Simulation summary

Co₂Lu (P6₃/mmc) by r2SCAN -> largest atomic moment 1.68 μB, magnetisation 0.68 T, size of the spin polarisation at Fermi level 44 %, lead of parallel spins over the best other order 60 meV per magnetic atom
wakefieldite-(Nd) (VNdO₄) by HSE06 -> density 4.96 g/cm³, energy above competing phases -258 meV/atom
SrBa₃Sb₂O₉ (P-1), treated as non-magnetic by r2SCAN -> energy of formation -2.5 eV per atom
AlIn₃O₆ (Ia-3) by G0W0 from r2SCAN -> computed band gap by G0W0 3.57 eV
(1 1 1) Tl₂BaSb surface (P4/mmm) by r2SCAN+rVV10 (remark: perhaps lowered by a distortion) -> surface energy 0.5 J/m²
PdTe₄ (Pmna) by r2SCAN+rVV10 -> barrier to sliding 4.77 meV/Å², barrier to sliding, at the harder gap if there are two 4.77 meV/Å²
Cu₂ZrSi₂ (I4/mmm) by r2SCAN -> volume 14 Å³ per atom
InLa₃Te₆ (Cmc2₁) by r2SCAN+rVV10 -> volume 37 Å³ per atom
Sn₄Pd₈DyLi₃ (P4/mmm) by r2SCAN (remark: 4f moments left out) -> net moment 0.0 μB per atom
MnTmO₃ (Pnma) by r2SCAN -> volume 11 Å³ per atom
Ta₄Ba₅O₁₅ (P-3m1) by HSE06 -> computed least direct gap 4.58 eV, computed band gap with spin-orbit coupling 4.46 eV [observed: band gap = 4.06 eV (undoped)]
GeSi2Se6 (Ibam), As on Ge's site by the study of a defect in HSE06 (on r2SCAN+rVV10's structures) -> dopant donor level below the conduction-band bottom, by HSE06 1.35 eV, defect's acceptor level by HSE06, above the valence-band top 1.49 eV, defect's deepest level by HSE06, from the nearer band edge 0.93 eV
(0 1 0) Rh₁₆W₇O₄₈Cl surface (Fmmm) by r2SCAN -> surface energy 1.0 J/m²
Sc₇YLa₈O₂₄ (P-1) by HSE06 -> volume 14 Å³ per atom
V2GaN (P63/mmc), no spin by r2SCAN -> volume 12 Å³ per atom
YSeO₃F (P2₁/c) by HSE06 -> net moment 0.0 μB per atom
AlLaCaO₄ (I4mm) by HSEsol -> net moment 0.0 μB per atom
CoAs₂O₆ (P-31m) by r2SCAN+U -> density 5.66 g/cm³, energy above competing phases -58 meV/atom
(0001) hexagonal GaTe surface (P6₃/mmc) by HSE06, as a correction to r2SCAN+rVV10 -> ionisation energy by HSE06 4.59 eV, electron affinity by HSE06 at the most stable face 4.02 eV [observed: GaTe (C2/m): ionisation energy = 4.95 eV]
(0 0 1) Ga₆Mn₂Sc₃ surface (Pnma) by r2SCAN -> surface energy 1.4 J/m²
AgCu2AsTe4 (I-42m) by r2SCAN -> volume 28 Å³ per atom
V3C2 (Cmcm), interstitial S by r2SCAN -> change of the cell's net moment with one S atom added 0.00 μB
Ir₄Si₅ (P-4c2) by HSE06 -> computed least direct gap 0.71 eV, computed band gap with spin-orbit coupling 0.66 eV
W, dilute solid solution of selenium by r2SCAN -> heat of solution of Se on W's site 2.80 eV, heat of solution of Se on W's site at saturation 3.71 eV, change of volume by one atom of Se on W's site -0.1 Å³
(0 1 1) Al₂SrTe₂Se₂ surface (Cccm) by the study of adsorption in HSE06 (starting from r2SCAN+rVV10's structures) -> adsorption energy of O by HSE06 0.78 eV, adsorption energy of S by HSE06 -0.04 eV, adsorption energy of O less that of S by HSE06 0.82 eV
Bi₄CsSe₇ (C2/m) by HSE06 -> computed band gap 1.4 eV
In₃ScTe₆ (R3) by r2SCAN -> electronic permittivity by r2SCAN 15.90
Cu₁₇Y₂ (R-3m) by r2SCAN -> net moment 0.0 μB per atom
InMg₉ (P-6m2) by r2SCAN -> net moment 0.0 μB per atom
B20 CoSi (P2₁3), temperature: 300, doping: 20 by r2SCAN -> conductivity mass with 10²⁰ electrons per cm³ at 300 K 0.79 mₑ, complexity factor with 10²⁰ electrons per cm³ at 300 K 1.6, conductivity mass with 10²⁰ holes per cm³ at 300 K 2.38 mₑ, complexity factor with 10²⁰ holes per cm³ at 300 K 4.7
cubic K₂SiF₆ (Fm-3m) by r2SCAN+rVV10 -> energy of formation -3.5 eV per atom [observed: formation enthalpy = -2956 kJ/mol (298 K)]
NbMoC (Fdd2), (101) surface by r2SCAN -> surface energy 2.6 J/m²